r2SCAN meta-GGA predicts that the (010) surface of BiGaO4 (Cmmm) (10.1-Å-thick slab) has a surface energy of 0.72 J/m2.
SevenNet-0 (machine-learned potential) gives the (10-10) surface of La3STe2 (P-3m1) (11.2-Å-thick slab) a surface energy of 0.68 J/m2.
MACE-MPA-0 (machine-learned potential) gives the (100) surface of Cu3Pt (I4/mmm) (3.7-Å-thick slab) a surface energy of 1.50 J/m2.
SG4 predicts that the (10-10) surface of Pt3Sr2Zn6 (P-62m) (20.0-Å-thick slab) (remark: doubtful: it includes the strain energy of another functional's geometry) has a surface energy of 0.96 J/m2.
DFT (PBEsol) gives the (110) surface of MgRh5Ta4 (P4/mmm) (8.2-Å-thick slab) a surface energy of 2.55 J/m2.
WC predicts that the (10-10) surface of AgIn3Pt2Y3 (P-62m) (6.7-Å-thick slab) (remark: doubtful: it includes the strain energy of another functional's geometry) has a surface energy of 1.48 J/m2.
DFT (PBEsol) gives the (10-10) surface of CuGe2Mg3Y3 (P-62m) (6.2-Å-thick slab) a surface energy of 1.38 J/m2.
HSE06 hybrid DFT predicts that the (10-10) surface of Al4Ge2LaNi (R-3m) (5.9-Å-thick slab) (remark: doubtful: it includes the strain energy of another functional's geometry) has a surface energy of 1.43 J/m2.
DFT-LDA gives the (001) surface of BiZr (P4/nmm) (18.8-Å-thick slab) (remark: doubtful: it includes the strain energy of another functional's geometry) a surface energy of 0.42 J/m2.
DFT (PBEsol) predicts that the (001) surface of Fe2GeO5 (Cmcm) (4.7-Å-thick slab) has a surface energy of 0.60 J/m2.
r2SCAN+D4 predicts that the (010) surface of Cs2TeO2F4 (C2/m) (12.5 Å film) (remark: doubtful: it includes the strain energy of another functional's geometry) has a surface energy of 0.28 J/m2.
DFT (PBEsol) predicts that the (110) surface of Al3Pt2Rh (P4/mmm) (10.3-Å-thick slab) has a surface energy of 1.53 J/m2.
MACE-MPA-0 (machine-learned potential) predicts that the (100) surface of BeCd3Te4 (I-42m) (12.5-Å-thick slab) has a surface energy of 0.54 J/m2.
r2SCAN meta-GGA gives the (100) surface of CaCuGe2Pt (I-4m2) (8.4-Å-thick slab) a surface energy of 1.01 J/m2.
DFT-LDA gives the (110) surface of Ni3ZnAl2 (P4/mmm) (4.1 Å film) (remark: doubtful: it includes the strain energy of another functional's geometry) a surface energy of 2.06 J/m2.
vdW-DF3-opt1 gives the (100) surface of MgSeO4 (I-4) (13.5 Å film) (remark: doubtful: it includes the strain energy of another functional's geometry) a surface energy of 0.42 J/m2.